Computed values

DFT-r2SCAN gives an In atom (bonded to 5 O; 2.96 Å from the defect) at an O vacancy holding two H (charge 0; as two H on metals; the missing O was bonded to 2 In, 1 Ga and 1 Zn; nearest metals Ga at 2.0 Å, In at 2.4 Å, Zn at 2.4 Å, In at 2.5 Å and In at 3.2 Å) in non-crystalline In–Ga–Zn oxide with [In]:[Ga]:[Zn] = 4:1:1 (remark: not checked against measurements; a learned potential made the glass; with the core hole its sign may differ) an In 1s binding energy shift without final-state effects, relative to the In average in the defect-free film of 0.14 eV and an In 1s BE shift (initial state only, same atom, defective minus pristine) of 0.03 eV.
a mean-field microkinetic model on optB88-vdW//rev-vdW-DF2 (worse than guessing on published processes) gives thermal ALD of Rh on Rh(111) from RhH(PF3)4, then N2H4 (doses: 10 Pa for 2 s then 100 Pa for 10 s, with 5 s purges) (remark: this model missed its lab check; no growth of Rh, with solid Rh2P favoured; that may be false, as this functional puts deposition too far uphill; the precursor alone deposits more if its residues can form a compound) a net areal density of Rh atoms added per cycle at 400 °C of 0.11 atoms/nm².
dielectric-dependent range-separated hybrid r2SCAN gives a vacancy of N beside a vacancy of N in free-standing monolayer h-BN a stable charge state at midgap Fermi level of 0.00 e, an upper limit of the stable charge-state range of 1 e and a most negative stable charge state of -1 e.
DFT-r2SCAN gives a pair made of H in an interstitial position and F in an interstitial position in monoclinic HfO2 (charge 0, atom: O with 1 H at 0.97 Å, 3 Hf at 2.19 to 2.35 Å, 1 F at 2.24 Å and 2 O at 2.50 to 2.68 Å, 1.0 Å from the defect) an O Bader charge q (ground state) of -1.34 e and a change in O Bader charge relative to the perfect crystal of -0.05 e.
RPBE//rev-vdW-DF2 gives Pt(CH2)_ads → Pt_ads + CH2_ads on platinum (111) an activation energy from the adsorbed reactant of 0.82 eV.
r2SCAN-D4//ωB97X-D3(BJ) gives the dissociative attachment of a free electron to RuO(OH)2 (gas phase, products Ru(OH)2⁻ and O) (remark: not checked against measurements; a ground state's spin is unsure) a thermodynamic energy threshold E_thr at 0 K of 3.70 eV.
r2SCAN+rVV10 gives TiCl4 on clean Ir(111) (adsorbed without dissociation, 0.98/nm²) a surface preparation energy (distortion to the adsorption geometry) of 0.27 eV, a deformation energy of the adsorbate of 3.01 eV, a ΔE_int of the deformed adsorbate and slab of -5.64 eV, a non-local dispersion part of the adsorption energy of -0.80 eV, an adsorption ΔZPE of 0.02 eV and a highest normal-mode wavenumber of the adsorbate in the harmonic approximation of 436 cm^-1.
vdW-DF2 gives Hf(OEt)4 adsorbed on bare Mo(110) (adsorbed without dissociation, 0.65/nm²) a shortest Hf(adsorbate)-Mo(surface) bond length of 2.88 angstrom.
DFT-r2SCAN gives the hop of a host Hf atom into an adjacent Hf vacancy in tetragonal Hf2Si (I4/mcm, no. 140) (migration path of 2.91 Å, initial-to-final site vector (-0.31, 0.31, 0) in crystal coordinates) (remark: not checked against measurements) a migration barrier of 0.82 eV.
HSE06 + transition-state theory with a kT/h prefactor gives a Si dangling bond (backed by two Si and one O) near the interface of SiO2 on Si(001) (model 3) (0.7 Å into the Si from interface 2, total charge 0, reaction: Si• + H2 → Si-H + H) (remark: one path at one site in one model; the released atom ends up bonded, not free; this method missed its lab check) a log10(k_f/s⁻¹) with zero-point energy correction at 125 °C of 8.6, a log10(k_f/s⁻¹) with zero-point energy correction at 400 °C of 10.6, a log10 of the ZPE-corrected reverse rate constant in s⁻¹ at 125 °C of 8.5 and a log10 of the ZPE-corrected reverse rate constant in s⁻¹ at 400 °C of 10.5.
DD-PBE0 on r2SCAN geometries gives a single Na impurity atom in glassy SiO2 with 1 OH group to 6 Si (q = +1 e, averaged over the simulation cells) (remark: not checked against measurements; the glass is a bond-switching model) an E_m (10 Å, from lowest-energy site) of 0.57 eV.
r2SCAN+rVV10 gives the reaction Hf(NEtMe)4 → C12H31HfN4* + H* (by C-H scission; Hf(NEtMe)4 = tetrakis(ethylmethylamido)hafnium) on bare Ru(0001) (1.01 nm² cell) (remark: crowded by its periodic images) a transition-state Bader charge of the reacting Ru atom of 0.04 e, a transition-state Bader charge of the reacting C atom of 0.24 e and a transition-state Bader charge of the reacting H atom of -0.05 e.
HSE06 + Boltzmann transport with a constant mean free path predicts that NiSb3 (Im-3) (r2SCAN structure) (remark: the same calculation in r2SCAN missed its lab check) has an ordinary Hall coefficient R_0 in the weak-field limit at 295 K (negative for electron-like carriers) of -7.75 ×10⁻¹⁰ m³/C.
DFT-r2SCAN gives an O atom (bonded to 1 In and 2 Zn; to 2 In and 1 Zn without the defect; 3.48 Å from the defect) at an O vacancy holding one H (charge -1; as H on metal; the missing O was bonded to 1 Ga and 3 Zn; nearest metals Zn at 1.7 Å, Zn at 1.8 Å, Zn at 2.3 Å, Ga at 2.8 Å and In at 3.5 Å) in non-crystalline In–Ga–Zn oxide with [In]:[Ga]:[Zn] = 1:2:1 (remark: such values missed their lab check; a learned potential made the glass; metals trap two of the electrons, and in HSE06 such forms are almost never as stable as charge +1) an oxygen-17 quadrupolar coupling C_Q of 5.68 MHz and a η (EFG) of 0.61.
scalar-relativistic r2SCAN gives a pair of neutral H and Pt atoms in vacuum (lowest state found, V(r)/(Z_1Z_2e²/4πε_0r)) (remark: not checked against measurements) a screening function Φ(R = 0.07 Å) of 0.526, a screening function Φ(R = 0.1 Å) of 0.427, a screening function Φ(R = 0.125 Å) of 0.365, a screening function Φ(R = 0.15 Å) of 0.312, a screening function Φ(R = 0.2 Å) of 0.231 and a screening function Φ(R = 0.25 Å) of 0.176.
DFT (LDA) predicts that polar orthorhombic (Pca21) Hf0.5Zr0.5O2 with Ga on 12.5% of the cation sites and compensating vacancies on 3.12% of the O sites (stress-free, one quasi-random Hf14Zr14Ga4O62 cell, lowest unconstrained path found for polarization reversal in 32 formula units) (remark: not checked against measurements) has a switching barrier E_b of 57.6 meV per formula unit.